Simulation summary

compound & space group & theory & result \\
\hline
Y2PtSi & P21/m, no. 11 & DFT-r2SCAN & mean Bader basin volume (Y) 15.9 Å³; mean Bader basin volume (Pt) 30.7 Å³; mean Bader basin volume (Si) 27.6 Å³ \\
C23H19N3S2 & C2, no. 5 & r²SCAN+rVV10 & mean Bader basin volume (C) 10.1 Å³; mean Bader basin volume (H) 6.5 Å³; mean Bader basin volume (N) 15.2 Å³; mean Bader basin volume (S) 25.7 Å³ \\
KCo(HCO2)3 & C2/c & r²SCAN+U & mean Bader basin volume (K) 19.6 Å³; mean Bader basin volume (Co) 9.4 Å³; mean Bader basin volume (H) 6.3 Å³; mean Bader basin volume (C) 6.0 Å³; mean Bader basin volume (O) 16.0 Å³ \\
Y2Ir3PdSi4 & P-4m2, no. 115 & DFT-r2SCAN & mean Bader basin volume (Y) 14.5 Å³; mean Bader basin volume (Ir) 24.8 Å³; mean Bader basin volume (Pd) 18.3 Å³; mean Bader basin volume (Si) 11.4 Å³ \\
TaMoGaC & P-6m2, no. 187 & DFT-r2SCAN & mean Bader basin volume (Ta) 13.6 Å³; mean Bader basin volume (Mo) 13.9 Å³; mean Bader basin volume (Ga) 17.6 Å³; mean Bader basin volume (C) 10.0 Å³ \\
CuCd2NpO6 & C2/m, no. 12 & r²SCAN+U & mean Bader basin volume (Cu) 10.4 Å³; mean Bader basin volume (Cd) 15.0 Å³; mean Bader basin volume (Np) 13.9 Å³; mean Bader basin volume (O) 12.8 Å³ \\
La4Pt2Bi & Cmcm, no. 63 & DFT-r2SCAN & mean Bader basin volume (La) 26.4 Å³; mean Bader basin volume (Pt) 35.8 Å³; mean Bader basin volume (Bi) 48.3 Å³ \\
TmRu2Si2 & I4/mmm & DFT-r2SCAN & mean Bader basin volume (Tm) 14.9 Å³; mean Bader basin volume (Ru) 19.4 Å³; mean Bader basin volume (Si) 13.7 Å³ \\